Simulation summary

At the rVV10 level, PbGeCTe (space group R3m) (in the unit cell of PbSiCTe) shows a frequency of the lowest Γ-point optical mode (negative values denote imaginary frequencies) of 46.21 cm-1.
At the DFT (PBEsol) level, zinc-blende NbN (space group F-43m) shows a density of states within about 0.2 eV of the Fermi energy of 0.690 states/eV per atom and an average Fermi velocity of 3.747 10⁵ m/s.
At the HSE06@PBE level, ordered MoSe₀.₅Te₁.₅ (space group P3m1) (+2% [11-20] uniaxial strain) shows a theoretical direct band gap of 1.361 eV.
According to DFT (PBE), CoSi (space group Pnma) has a density of states within about 0.2 eV of the Fermi energy of 0.557 states/eV per atom.